formula & symmetry & system & method & result & experiment \\
\hline
orthorhombic Zn(OH)2 & P2_12_12_1, orthorhombic & - & r2SCAN & mass per unit volume 3.15 g/cc; energy above the lowest-energy combination of other phases -1 meV/atom; E_coh per atom 3.65 eV per atom & density 3.05 g/cm³ (ε) \\
rhombohedral RbTlBr2 & R-3m, rhombohedral & - & r2SCAN+rVV10 & mass per unit volume 4.91 g/cc; energy above the lowest-energy combination of other phases 23 meV/atom; E_coh per atom 2.98 eV per atom & - \\
triclinic LaY3Be2O8 & P-1, triclinic & - & r2SCAN & mass per unit volume 5.74 g/cc; E_coh per atom 6.86 eV per atom & - \\
tetragonal Sr2CeF8 & I-42m, tetragonal & - & r2SCAN & mass per unit volume 4.19 g/cc; E_coh per atom 5.42 eV per atom & - \\
Ga2CrSe4 & I-4 & - & PBE & mass per unit volume 4.62 g/cc; energy above the lowest-energy combination of other phases 140 meV/atom; E_coh per atom 3.28 eV per atom; DOS(EF) 0.10 per eV per atom & - \\
ThCoAl & Pnma & no spin & r2SCAN & mass per unit volume 9.31 g/cc; E_coh per atom 5.11 eV per atom; DOS(EF) 0.472 per eV per atom & - \\
tetragonal YFeSi & P4/nmm, tetragonal & without spin polarization & r2SCAN & mass per unit volume 5.45 g/cc; E_coh per atom 4.98 eV per atom; DOS(EF) 0.77 per eV per atom & - \\
tetragonal ArTl2PdF6 & I4/mmm, tetragonal & - & r2SCAN & mass per unit volume 5.50 g/cc; energy above the lowest-energy combination of other phases 63 meV/atom; E_coh per atom 2.94 eV per atom & - \\
monoclinic NaCuNi2O6 & C2/m, monoclinic & without spin polarization & r2SCAN & mass per unit volume 4.47 g/cc; E_coh per atom 4.07 eV per atom; DOS(EF) 0.748 per eV per atom & - \\
triclinic Li2V5O7 & P-1, triclinic & - & r2SCAN & mass per unit volume 4.96 g/cc; energy above the lowest-energy combination of other phases -14 meV/atom; E_coh per atom 5.77 eV per atom & - \\
LaIrH6 & R-3m & - & r2SCAN & mass per unit volume 7.22 g/cc; energy above the lowest-energy combination of other phases 102 meV/atom; E_coh per atom 3.64 eV per atom & - \\
half-Heusler LiInSn & F-43m, cubic & - & r2SCAN & mass per unit volume 5.28 g/cc; E_coh per atom 2.68 eV per atom; DOS(EF) 0.039 per eV per atom & - \\